Within HSE06 with r2SCAN's spin-orbit shift, a SnO/In2Se3-oct heterobilayer is found to have a calculated band gap of In₂Se₃-oct of 1.50 eV and a calculated band gap of SnO of 3.96 eV. a ZrNCl/MoTe₂ heterobilayer was studied in HSE06 with r2SCAN's spin-orbit shift, where its calculated band gap of MoTe₂ equals 1.37 eV and its calculated band gap of ZrNCl equals 2.88 eV. Within HSE06 with r2SCAN's spin-orbit shift, a LaOCl/SnSe₂ heterobilayer is found to have a calculated band gap of SnSe₂ of 1.45 eV and a calculated band gap of LaOCl of 5.90 eV. Within HSE06 with r2SCAN's spin-orbit shift, a ZrS₃/WTeSe heterobilayer is found to have a calculated band gap of WTeSe of 1.49 eV and a calculated band gap of ZrS₃ of 2.01 eV. Within HSE06 with r2SCAN's spin-orbit shift, a PtTeSe/WTeSe heterobilayer is found to have a calculated band gap of WTeSe of 1.49 eV and a calculated band gap of PtTeSe of 1.13 eV. Within HSE06 with r2SCAN's spin-orbit shift, an InOBr/antimonene heterobilayer is found to have a calculated band gap of antimonene of 1.47 eV and a calculated band gap of InOBr of 3.65 eV. a SnSe₂/phosphorene heterobilayer was studied in HSE06 with r2SCAN's spin-orbit shift (remark: unreliable, as it has next to no gap), where its calculated band gap of phosphorene equals 1.55 eV and its calculated band gap of SnSe₂ equals 1.45 eV. Within HSE06 with r2SCAN's spin-orbit shift, a MgBr₂/MgPSe₃ heterobilayer is found to have a calculated band gap of MgPSe₃ of 3.04 eV and a calculated band gap of MgBr₂ of 5.90 eV.